Calculated properties

Compound & Space group & Theory & CIE 1976 lightness & Colour parameter a* & CIELAB yellow-blue coordinate b* & Chroma C* \\
\hline
MgIrPtB & Amm2 & r2SCAN & 77 & 2 & 8 & 8 \\
Sr2AgIn2 & Amm2 & r2SCAN & 74 & 7 & 0.00 & 7 \\
La$_{3}$Mg$_{2}$Ge$_{4}$ & C2/m & r2SCAN & 76 & 0.00 & -2 & 2 \\
AcPaPt2Ge2 & P-3m1 & r2SCAN & 74 & 4 & 6 & 7 \\